Calculated properties

β-Y2NCl3 (space group C2/m) | r2SCAN | vibrational frequency with the highest IR intensity 393 cm-1 | integrated intensity of the strongest infrared absorption band 1071 km/mol | summed IR intensity ΣI_IR 2995 km/mol | highest polar LO phonon frequency 608 cm-1
melilite-type MnSr2Si2O7 | r2SCAN+U and HSE06 | vibrational frequency with the highest IR intensity 904 cm-1 | integrated intensity of the strongest infrared absorption band 1523 km/mol | summed IR intensity ΣI_IR 6895 km/mol | highest polar LO phonon frequency 1068 cm-1
weberite-type NbLa3O7 (space group Pnma) | r2SCAN | vibrational frequency with the highest IR intensity 217 cm-1 | integrated intensity of the strongest infrared absorption band 1976 km/mol | summed IR intensity ΣI_IR 13997 km/mol | highest polar LO phonon frequency 819 cm-1
BaSrPdO3 (space group C2/m) | r2SCAN | vibrational frequency with the highest IR intensity 568 cm-1 | integrated intensity of the strongest infrared absorption band 1293 km/mol | summed IR intensity ΣI_IR 4075 km/mol | highest polar LO phonon frequency 667 cm-1
orthorhombic GaZnON (space group Pca21) | r2SCAN | vibrational frequency with the highest IR intensity 456 cm-1 | integrated intensity of the strongest infrared absorption band 692 km/mol | summed IR intensity ΣI_IR 2737 km/mol | highest polar LO phonon frequency 716 cm-1
lecontite (NH4NaSO4·2H2O) | r2SCAN+rVV10 and r2SCAN | vibrational frequency with the highest IR intensity 3428 cm-1 | integrated intensity of the strongest infrared absorption band 1659 km/mol | summed IR intensity ΣI_IR 13706 km/mol | highest polar LO phonon frequency 3597 cm-1
monoclinic V4BaO9 (space group P2/c) | r2SCAN+U and PBEsol+U | vibrational frequency with the highest IR intensity 478 cm-1 | integrated intensity of the strongest infrared absorption band 2275 km/mol | summed IR intensity ΣI_IR 12563 km/mol | highest polar LO phonon frequency 1001 cm-1
monoclinic InYLa2O6 (space group P21/c) | r2SCAN | vibrational frequency with the highest IR intensity 331 cm-1 | integrated intensity of the strongest infrared absorption band 1392 km/mol | summed IR intensity ΣI_IR 8998 km/mol | highest polar LO phonon frequency 611 cm-1
triclinic Ca3Mg2FeC6O18 (space group P-1) | r2SCAN+U and HSE06 | vibrational frequency with the highest IR intensity 1428 cm-1 | integrated intensity of the strongest infrared absorption band 8035 km/mol | summed IR intensity ΣI_IR 22477 km/mol | highest polar LO phonon frequency 1587 cm-1
rhombohedral AlGaZn3Se6 (space group R3) | r2SCAN | vibrational frequency with the highest IR intensity 347 cm-1 | integrated intensity of the strongest infrared absorption band 572 km/mol | summed IR intensity ΣI_IR 2387 km/mol | highest polar LO phonon frequency 363 cm-1
tetragonal BeHg3S4 (space group I-42m) | r2SCAN | vibrational frequency with the highest IR intensity 476 cm-1 | integrated intensity of the strongest infrared absorption band 1286 km/mol | summed IR intensity ΣI_IR 3633 km/mol | highest polar LO phonon frequency 512 cm-1
CdInPS (space group R3m) | r2SCAN+rVV10 and r2SCAN | vibrational frequency with the highest IR intensity 267 cm-1 | integrated intensity of the strongest infrared absorption band 473 km/mol | summed IR intensity ΣI_IR 1381 km/mol | highest polar LO phonon frequency 348 cm-1
K2Sn(OH)6 (space group R-3) | r2SCAN | vibrational frequency with the highest IR intensity 3475 cm-1 | integrated intensity of the strongest infrared absorption band 3755 km/mol | summed IR intensity ΣI_IR 9885 km/mol | highest polar LO phonon frequency 3566 cm-1
monoclinic SeO2 (space group Cc) | r2SCAN+rVV10 and r2SCAN | vibrational frequency with the highest IR intensity 645 cm-1 | integrated intensity of the strongest infrared absorption band 304 km/mol | summed IR intensity ΣI_IR 1582 km/mol | highest polar LO phonon frequency 974 cm-1
monoclinic SnFeLaCaO6 (space group Pc) | r2SCAN+U and HSE06 | vibrational frequency with the highest IR intensity 288 cm-1 | integrated intensity of the strongest infrared absorption band 940 km/mol | summed IR intensity ΣI_IR 9362 km/mol | highest polar LO phonon frequency 693 cm-1
orthorhombic CrZnMg14O16 (space group Pmmm) | r2SCAN+U and HSE06 | vibrational frequency with the highest IR intensity 411 cm-1 | integrated intensity of the strongest infrared absorption band 4452 km/mol | summed IR intensity ΣI_IR 19313 km/mol | highest polar LO phonon frequency 718 cm-1
orthorhombic SnZnSr2O5 (space group Cmc21) | r2SCAN | vibrational frequency with the highest IR intensity 341 cm-1 | integrated intensity of the strongest infrared absorption band 837 km/mol | summed IR intensity ΣI_IR 5336 km/mol | highest polar LO phonon frequency 606 cm-1
triclinic CdC2O2N2H6I2 (space group P-1) | r2SCAN+rVV10 and r2SCAN | vibrational frequency with the highest IR intensity 3332 cm-1 | integrated intensity of the strongest infrared absorption band 2061 km/mol | summed IR intensity ΣI_IR 7649 km/mol | highest polar LO phonon frequency 3583 cm-1
Li2MnSnS4 (space group Pna21) | r2SCAN and HSE06 | vibrational frequency with the highest IR intensity 350 cm-1 | integrated intensity of the strongest infrared absorption band 442 km/mol | summed IR intensity ΣI_IR 2568 km/mol | highest polar LO phonon frequency 421 cm-1
rhombohedral Cu3K3P2 (space group R-3m) | r2SCAN | vibrational frequency with the highest IR intensity 322 cm-1 | integrated intensity of the strongest infrared absorption band 426 km/mol | summed IR intensity ΣI_IR 985 km/mol | highest polar LO phonon frequency 384 cm-1
monoclinic ScOF (space group P21/c) | r2SCAN | vibrational frequency with the highest IR intensity 485 cm-1 | integrated intensity of the strongest infrared absorption band 577 km/mol | summed IR intensity ΣI_IR 2391 km/mol | highest polar LO phonon frequency 794 cm-1
orthorhombic TaMg2N3 (space group Cmc21) | r2SCAN | vibrational frequency with the highest IR intensity 729 cm-1 | integrated intensity of the strongest infrared absorption band 1461 km/mol | summed IR intensity ΣI_IR 6173 km/mol | highest polar LO phonon frequency 873 cm-1
tetragonal Si2BP (space group I-42d) | r2SCAN | vibrational frequency with the highest IR intensity 733 cm-1 | integrated intensity of the strongest infrared absorption band 976 km/mol | summed IR intensity ΣI_IR 2258 km/mol | highest polar LO phonon frequency 795 cm-1
monoclinic Ag3F8 (space group P21/c) | r2SCAN and HSE06 | vibrational frequency with the highest IR intensity 559 cm-1 | integrated intensity of the strongest infrared absorption band 758 km/mol | summed IR intensity ΣI_IR 2106 km/mol | highest polar LO phonon frequency 620 cm-1
tetragonal Sn3NaK3Se8 (space group P4/nbm) | r2SCAN+rVV10 and r2SCAN | vibrational frequency with the highest IR intensity 206 cm-1 | integrated intensity of the strongest infrared absorption band 504 km/mol | summed IR intensity ΣI_IR 1984 km/mol | highest polar LO phonon frequency 268 cm-1
Mg5ZnO6 (space group C2/m) | r2SCAN | vibrational frequency with the highest IR intensity 384 cm-1 | integrated intensity of the strongest infrared absorption band 1939 km/mol | summed IR intensity ΣI_IR 7250 km/mol | highest polar LO phonon frequency 696 cm-1
rhombohedral KTe3O6F (space group R-3) | r2SCAN | vibrational frequency with the highest IR intensity 352 cm-1 | integrated intensity of the strongest infrared absorption band 2837 km/mol | summed IR intensity ΣI_IR 9427 km/mol | highest polar LO phonon frequency 752 cm-1
trigonal Mg5Te4Se (space group P3m1) | r2SCAN+rVV10 and r2SCAN | vibrational frequency with the highest IR intensity 250 cm-1 | integrated intensity of the strongest infrared absorption band 1085 km/mol | summed IR intensity ΣI_IR 2695 km/mol | highest polar LO phonon frequency 319 cm-1
Mg4MnTe5 (space group I-4) | r2SCAN+rVV10 and HSE06 | vibrational frequency with the highest IR intensity 242 cm-1 | integrated intensity of the strongest infrared absorption band 640 km/mol | summed IR intensity ΣI_IR 2366 km/mol | highest polar LO phonon frequency 286 cm-1
monoclinic SnY2S4 (space group C2/m) | r2SCAN+rVV10 and r2SCAN | vibrational frequency with the highest IR intensity 221 cm-1 | integrated intensity of the strongest infrared absorption band 1149 km/mol | summed IR intensity ΣI_IR 4996 km/mol | highest polar LO phonon frequency 341 cm-1
hexagonal GaSr3Na3As4 (space group P63mc) | r2SCAN+rVV10 and r2SCAN | vibrational frequency with the highest IR intensity 154 cm-1 | integrated intensity of the strongest infrared absorption band 417 km/mol | summed IR intensity ΣI_IR 2454 km/mol | highest polar LO phonon frequency 246 cm-1
AgSb2O6 (space group C2/m) | PBEsol+U | vibrational frequency with the highest IR intensity 502 cm-1 | integrated intensity of the strongest infrared absorption band 2358 km/mol | summed IR intensity ΣI_IR 6595 km/mol | highest polar LO phonon frequency 638 cm-1